According to PET-OMAD-S (machine-learned potential), the (100) surface of NaZnSb (space group P4/nmm) (6.7 Å film) has a specific surface energy of 0.4 J m⁻².
According to PBEsol, Br substituting for Se in WSSe (space group P-6m2) (1 in 8) (remark: doubtful: it includes the strain energy of another functional's geometry) has a substitutional energy of 1.1 eV.